CaAgGe [P63/mmc, No. 194]; MACE-MPA-0 (machine-learned potential); isotropic shear modulus μ (Hill approximation) 28.74 GPa; Hill Young's modulus EH 72.10 GPa; elastic tensor component C11 110.9 GPa; elastic tensor component C12 40.93 GPa; elastic tensor component C13 29.47 GPa; elastic tensor component C33 53.14 GPa
LiBiCl6 [P312, No. 149]; PBEsol; isotropic shear modulus μ (Hill approximation) 7.18 GPa; Hill Young's modulus EH 18.78 GPa; elastic tensor component C11 28.37 GPa; elastic tensor component C12 11.38 GPa; elastic tensor component C13 8.28 GPa
SrCdO2 [R-3m]; PET-OMat-S (machine-learned potential); isotropic shear modulus μ (Hill approximation) 34.71 GPa; Hill Young's modulus EH 93.69 GPa; elastic tensor component C11 167.9 GPa; elastic tensor component C12 90.29 GPa; elastic tensor component C13 64.31 GPa; elastic tensor component C33 163.1 GPa
NbOsP [F-43m, No. 216]; PET-OMat-S (machine-learned potential); isotropic shear modulus μ (Hill approximation) 69.46 GPa; Hill Young's modulus EH 187.4 GPa; elastic tensor component C11 275.9 GPa; elastic tensor component C12 172.5 GPa; elastic tensor component C44 84.66 GPa; VRH Poisson's ratio 0.349
Hg2Cd3SSe4 [Imm2, No. 44]; r2SCAN; isotropic shear modulus μ (Hill approximation) 14.92 GPa; Hill Young's modulus EH 40.88 GPa; VRH Poisson's ratio 0.370; aggregate compressional wave velocity VP 3.373 km/s; transverse acoustic velocity vT in polycrystalline form 1.532 km/s
TaNbRh2In [Cmcm, No. 63]; PET-OMat-S (machine-learned potential); isotropic shear modulus μ (Hill approximation) 37.38 GPa; Hill Young's modulus EH 103.2 GPa; highest Gamma-point phonon wavenumber of the calculated cell 229.5 1/cm; Ta2Rh2In–Nb2Rh2In mixing energy (I4/mmm endmembers as reference) -1.318 meV/atom; VRH Poisson's ratio 0.381; aggregate compressional wave velocity VP 4.116 km/s
WAl2Cu [P4/mmm, No. 123]; EAM (force field) (remark: doubtful: it relaxed to a cell whose proportions differ from the given one's by over 8%); isotropic shear modulus μ (Hill approximation) 28.18 GPa; Hill Young's modulus EH 77.69 GPa; elastic tensor component C11 200.8 GPa; elastic tensor component C12 52.65 GPa; elastic tensor component C13 79.05 GPa; elastic tensor component C33 141.3 GPa
Ta3NbGa4 [Cm, No. 8]; PET-MAD-S 1.6 (machine-learned potential); isotropic shear modulus μ (Hill approximation) 66.60 GPa; Hill Young's modulus EH 175.1 GPa; highest Gamma-point phonon wavenumber of the calculated cell 289.2 1/cm; NbGa–TaGa mixing energy (Cmcm endmembers as reference) -0.302 meV/atom; VRH Poisson's ratio 0.314; aggregate compressional wave velocity VP 4.604 km/s
NbNiAl [F-43m, No. 216]; PBEsol; isotropic shear modulus μ (Hill approximation) 85.41 GPa; Hill Young's modulus EH 218.1 GPa; elastic tensor component C11 285.9 GPa; elastic tensor component C12 101.5 GPa; elastic tensor component C44 81.18 GPa; VRH Poisson's ratio 0.277
Nb4Mo3Ir [Pmmm, No. 47]; MACE-MPA-0 (machine-learned potential); isotropic shear modulus μ (Hill approximation) 94.40 GPa; Hill Young's modulus EH 251.6 GPa; VRH Poisson's ratio 0.332; aggregate compressional wave velocity VP 5.965 km/s; transverse acoustic velocity vT in polycrystalline form 2.989 km/s; Debye temperature from elastic constants 390.3 K
TiCo2ZnGe2 [P-3m1]; MACE-MPA-0 (machine-learned potential); isotropic shear modulus μ (Hill approximation) 40.75 GPa; Hill Young's modulus EH 111.7 GPa; elastic tensor component C11 269.9 GPa; elastic tensor component C12 134.6 GPa; elastic tensor component C13 125.0 GPa; elastic tensor component C33 128.4 GPa
Cs2Mg2Si2O7 [P-31m, No. 162]; PBEsol; isotropic shear modulus μ (Hill approximation) 57.35 GPa; Hill Young's modulus EH 146.4 GPa; elastic tensor component C11 199.0 GPa; elastic tensor component C12 82.20 GPa; elastic tensor component C13 41.89 GPa
BaSnF4 [Amm2]; PET-MAD-S 1.6 (machine-learned potential); isotropic shear modulus μ (Hill approximation) 19.76 GPa; Hill Young's modulus EH 51.61 GPa; VRH Poisson's ratio 0.306; aggregate compressional wave velocity VP 3.816 km/s; transverse acoustic velocity vT in polycrystalline form 2.018 km/s; Debye temperature from elastic constants 251.9 K
KCaAs [P4/nmm]; PBEsol; isotropic shear modulus μ (Hill approximation) 10.96 GPa; Hill Young's modulus EH 28.45 GPa; elastic tensor component C11 47.99 GPa; elastic tensor component C12 3.35 GPa; elastic tensor component C13 17.62 GPa
PbSi7C2Ge6 [Imm2, No. 44]; MACE-MPA-0 (machine-learned potential); isotropic shear modulus μ (Hill approximation) 27.39 GPa; Hill Young's modulus EH 73.11 GPa; VRH Poisson's ratio 0.335; aggregate compressional wave velocity VP 4.900 km/s; transverse acoustic velocity vT in polycrystalline form 2.442 km/s; Debye temperature from elastic constants 303.0 K
Tl2CdZnF6 [P4/mmm]; PBEsol; isotropic shear modulus μ (Hill approximation) 23.84 GPa; Hill Young's modulus EH 64.33 GPa; elastic tensor component C11 119.9 GPa; elastic tensor component C12 48.15 GPa; elastic tensor component C13 46.70 GPa
Na3YO3 [Pm-3m, No. 221]; PET-OMAD-S (machine-learned potential); isotropic shear modulus μ (Hill approximation) 56.93 GPa; Hill Young's modulus EH 140.5 GPa; elastic tensor component C11 183.7 GPa; elastic tensor component C12 40.03 GPa; elastic tensor component C44 48.69 GPa; VRH Poisson's ratio 0.234
Cs2AuH5 [I4mm]; PET-OMAD-S (machine-learned potential); isotropic shear modulus μ (Hill approximation) 4.63 GPa; Hill Young's modulus EH 12.17 GPa; elastic tensor component C11 15.81 GPa; elastic tensor component C12 7.20 GPa; elastic tensor component C13 8.58 GPa; elastic tensor component C33 19.17 GPa
Ba6SnS8 [Fm-3m, No. 225]; PET-MAD-S 1.6 (machine-learned potential); isotropic shear modulus μ (Hill approximation) 23.95 GPa; Hill Young's modulus EH 60.42 GPa; elastic tensor component C11 87.79 GPa; elastic tensor component C12 19.38 GPa; elastic tensor component C44 18.80 GPa; VRH Poisson's ratio 0.261
InCu3S2 [C2/m, No. 12]; PBEsol; isotropic shear modulus μ (Hill approximation) 17.06 GPa; Hill Young's modulus EH 46.27 GPa; VRH Poisson's ratio 0.356; aggregate compressional wave velocity VP 3.554 km/s; transverse acoustic velocity vT in polycrystalline form 1.679 km/s
Ba3CdN2O [P4/mmm, No. 123]; SevenNet-0 (machine-learned potential); isotropic shear modulus μ (Hill approximation) 23.11 GPa; Hill Young's modulus EH 60.09 GPa; elastic tensor component C11 69.28 GPa; elastic tensor component C12 32.06 GPa; elastic tensor component C13 38.23 GPa; elastic tensor component C33 107.1 GPa
Rb2CaClI3 [Immm]; PBEsol; isotropic shear modulus μ (Hill approximation) 5.69 GPa; Hill Young's modulus EH 15.14 GPa; highest Gamma-point phonon wavenumber of the calculated cell 285.8 1/cm; VRH Poisson's ratio 0.331; aggregate compressional wave velocity VP 2.527 km/s; transverse acoustic velocity vT in polycrystalline form 1.270 km/s
In2AlGaO6 [Cm, No. 8]; SevenNet-0+D3(BJ) (machine-learned potential); isotropic shear modulus μ (Hill approximation) 40.28 GPa; Hill Young's modulus EH 101.6 GPa; highest Gamma-point phonon wavenumber of the calculated cell 754.8 1/cm; InAlO3–InGaO3 mixing energy (Cmc21 endmembers as reference) 1.501 meV/atom; VRH Poisson's ratio 0.262
MgRh2ZnGa2 [P-3m1, No. 164]; PET-MAD-S 1.6 (machine-learned potential); isotropic shear modulus μ (Hill approximation) 46.50 GPa; Hill Young's modulus EH 124.0 GPa; elastic tensor component C11 232.2 GPa; elastic tensor component C12 97.24 GPa; elastic tensor component C13 68.86 GPa; elastic tensor component C33 193.8 GPa